We ran r²SCAN+rVV10 on the reaction Hf-N + H2 → Hf-H + H-N of one molecule with one Hf-N bond in amorphous Hf2Si2O5N2 (at one 2.01 Å bond picked for a low transition state, with the attacked Hf bonded to 3 O and 2 N, and the leaving N to 4 Hf at angles of 96°, 103° and 151° to the bond, at the transition state) (remark: a learned potential made the glass; the attacked bond doesn't fully break) and found that its Bader charge on Hf at the site of attack is 2.44 e, its Bader charge of the leaving nitrogen is -1.65 e, its Bader charge of the molecule's attacking hydrogen is -0.39 e and its Bader effective charge of the H atom that undergoes transfer is 0.25 e.